Q: What does ωB97X-D3(BJ) give for gas-phase silyl group transfer between RhH(CO)4 and SiH4 producing Rh(SiH3)(CO)4 and H2?
A: The Rh–Si internuclear separation for the new bond in the first-listed product is 2.40 Å, the Mayer's bond order for the new rhodium-silicon bond in the first-listed product is 0.79, the q_Hirshfeld(Rh) in product 1 is 0.15 e, the H–H bond distance (new bond, second product) is 0.76 Å and the Mayer BO (new H-H bond, product 2) is 1.00.

Task: estimate the ωB97X-D3(BJ) result for gaseous Rh(SiH3)(CO)2 (name: dicarbonyl(silyl)rhodium).
Answer: interatomic distance d(Rh-Si) 2.289 Å, center–ligand internuclear distance R(Rh–C) 1.918 Å, θ_C-Rh-C 167 °, min ∠C-Rh-Si 82 ° and max. bond angle C-Rh-Si 85 °

Q: What does ωB97X-D3(BJ) give for gas-phase silyl group transfer between RhCl(CO)2 and SiH2Cl2 producing Rh(SiHCl2)(CO)2 and HCl?
A: The Rh–Si internuclear separation for the new bond in the first-listed product is 2.26 Å, the Mayer's bond order for the new rhodium-silicon bond in the first-listed product is 0.86, the q_Hirshfeld(Rh) in product 1 is 0.06 e, the r_H–Cl (new bond in product 2) is 1.28 Å and the H-Cl Mayer BO (bond formed, product 2) is 0.99.

Task: estimate the ωB97X-D3(BJ) result for the gas-phase silylation Rh(C2H4)2(acac) + Si2H6 → Rh(C2H4)2(SiH3) + SiH3OC(CH3)(CHC(CH3)(O)) (acac: acetylacetonate).
Answer: Rh–Si internuclear separation for the new bond in the first-listed product 2.22 Å, Mayer's bond order for the new rhodium-silicon bond in the first-listed product 1.11 and q_Hirshfeld(Rh) in product 1 0.26 e